Simulation summary

## CoTi₄Zn₃ (P4/mmm, tetragonal), (110) face, t_film = 10.7 Å
HSEsol results
total magnetic moment per atom: 0.39 μB per atom

## AuPt₂ (I4/mmm, tetragonal), (110) face, t_film = 4.0 Å
HSE06 results
remark: doubtful: it includes the strain energy of another functional's geometry
E_surf: 1.75 J m⁻²

## TeZn
WC results
calculated maximum gap around the Fermi energy: 1.160 eV
calculated highest occupied to lowest unoccupied eigenvalue gap: 1.160 eV
lab value: band gap = 2.25 eV (zinc blende)

## InNZr₂, (112̄0) surface slab, approximately 10 Å thick, indexed in the unit cell of the ordered structure
HSE06 results
vacuum work function: 3.29 eV

## LaPtSb (P6₃mc, hexagonal), neutral lanthanum self-interstitial (Laᵢ), 24-atom simulation cell
HSE06 results
density of states within about 0.4 eV of the Fermi energy: 0.346 states/eV per atom

## Nb4AlC2As (P-6m2), (11-20) surface, 8.0 Å film
HSE12s results
calculated E_gap: 0.00 eV

## Ni₃V₂ (Cmcm, orthorhombic), (001) face, t_film = 8.2 Å
PBEsol results
mean nearest-neighbour distance: 2.389 angstrom
vertical distance between the film's topmost and bottommost nuclei: 6.014 angstrom
shortest interatomic distance d_min: 2.374 angstrom

## W2Pd3Pt3 (C222)
EAM (force field) results
ω_max(Γ) of the simulation cell: 193.8 cm⁻¹
mixing energy relative to WPd₃ and WPt₃ in the I4/mmm structure: -9.748 meV per atom

## Mn3GaN (R-3m)
PBEsol+DMFT results
largest local d moment surviving at long times in the paramagnet: 1.269 μ_B
maximum instantaneous local moment of a d shell: 2.314 μ_B

## Au₂PRbSe₄ (I222, orthorhombic), germanium substituting for phosphorus (GeP), 1/4 substitution
r2SCAN results
unit-cell edge length a: 6.575 angstrom
b: 8.005 angstrom
cell length c: 8.859 angstrom
mean dopant-site bond length (CN = 4): 2.379 angstrom
relative variation of the volume per atom: -1.842 %

## Fe2Ge, (10-10) film, about 11 Å thick
BLYP results
density of states within about 0.2 eV of the Fermi energy: 0.816 states/eV per atom
spin polarisation of the electronic states near the Fermi level: -55.84 %
largest on-site spin moment: 2.455 μ_B

## Fe₃Mn₃Ni (R3m, rhombohedral), copper substituting for iron (CuFe) (next to 6 Fe, 5 Mn and 3 Ni), 1/12 substitution
PBEsol results
remark: doubtful
ΔE_sub: 0.52 eV

## W3Mo3RuIr (R3), neutral Ir vacancy, 32-atom cell, from the pure elements
PET-MAD-S 1.6 (machine-learned potential) results
ΔEf: 3.80 eV

## AuO₂Rb₅Te (P4/mmm, tetragonal)
PBEsol results
strong-absorption onset (α = 10 μm⁻¹): 2.770 eV
589 nm reflectivity: 14.01 %
refractive index n (λ = 589 nm): 2.195
589 nm extinction coefficient: 0.056
refractive index n (λ = 193 nm): 1.197
193 nm extinction coefficient: 1.181

## Mg₄O₇Zn₃ (Imm2, orthorhombic)
LC-ωPBE results
calculated maximum gap around the Fermi energy: 9.605 eV
calculated highest occupied to lowest unoccupied eigenvalue gap: 9.605 eV

## C₆FeN₆Sn₂ (P3̄, trigonal)
MACE-MPA-0+D3(BJ) (machine-learned potential) results
remark: doubtful: it relaxed to a cell whose proportions differ from the given one's by over 8%
volume per atom: 16.0 Å³/atom

## ordered Hg₀.₅Zn₀.₅Se (Pmn2₁, orthorhombic)
r2SCAN results
bulk modulus B0: 56 GPa

## As₃Y₂Zr (I4/mmm, tetragonal), (110) face, t_film = 5.6 Å
r2SCAN results
mean nearest-neighbour distance: 2.764 angstrom
vertical distance between the film's topmost and bottommost nuclei: 3.112 angstrom
shortest interatomic distance d_min: 2.666 angstrom

## La₂SbTe₃ (P4/nmm, tetragonal)
MACE-MPA-0 (machine-learned potential) results
E_f: -1.37 eV atom⁻¹

## FePd₄ (I4/m, tetragonal), (110) face, t_film = 12.9 Å
optPBE-vdW results
density of states within about 0.2 eV of the Fermi energy: 0.978 states/eV per atom
spin polarisation of the electronic states near the Fermi level: -48.23 %
largest on-site spin moment: 3.243 μ_B

## Mo₄Ta₃ (R3̄m, rhombohedral), (0001) face, t_film = 6.5 Å
PBEsol results
density of states within about 0.2 eV of the Fermi energy: 1.390 states/eV per atom

## InZn₃, (001) surface slab, ~8 Å thick, outermost In replaced by Cd
PBEsol results
calculated E_gap: 0.00 eV

## Au4Al3 (I4/mmm), (110) surface, 9.8 Å film
EAM (force field) results
E_surf: 0.90 J m⁻²

## CGeSi₂ (C2, monoclinic), (100) face, t_film = 17.2 Å
LDA results
remark: doubtful: it includes the strain energy of another functional's geometry
E_surf: 1.22 J m⁻²

## HfAsP (P4/nmm), (100) surface, 14.3 Å film
r2SCAN results
mean nearest-neighbour distance: 2.630 angstrom
vertical distance between the film's topmost and bottommost nuclei: 12.82 angstrom
shortest interatomic distance d_min: 2.437 angstrom

## CoMn₂Zn, (110) surface slab, ~8 Å thick
PBEsol results
remark: doubtful
vacuum work function: 4.51 eV

## ordered InTe₀.₅Se₀.₅ (P6₃mc, hexagonal), free-standing 2D crystal, 2 monolayers
vdW-DF2 results
cleaving energy: 0.23 J m⁻²

## AsBiBr₄Sb₂Sr₈ (Pm, monoclinic)
vdW-DF-cx results
remark: doubtful: it includes the strain energy of another functional's geometry
mixing energy relative to Sr₄SbAsBr₂ and Sr₄BiSbBr₂ in the P21/m structure: 3.319 meV per atom

## GaIS (Pmn2₁, orthorhombic), neutral sulfur vacancy (VS), vs. pure elements, 36 atoms/cell
LDA results
remark: doubtful: it includes the strain energy of another functional's geometry
ΔEf: 2.89 eV

## Cd3ZnTe4 (P-4m2)
PBEsol results
calculated maximum gap around the Fermi energy: 0.721 eV
calculated highest occupied to lowest unoccupied eigenvalue gap: 0.721 eV

## IrSb₂Sc₆ (P6̄2m, hexagonal), (101̄0) face, t_film = 13.2 Å
PET-OMAD-S (machine-learned potential) results
E_surf: 1.07 J m⁻²

## Au₂Cu₄PdSn₅ (P3m1, trigonal), nickel substituting for copper (NiCu) (site 1 of 4), 1/12 substitution
optB88-vdW results
remark: doubtful: it includes the strain energy of another functional's geometry
ΔE_sub: -0.42 eV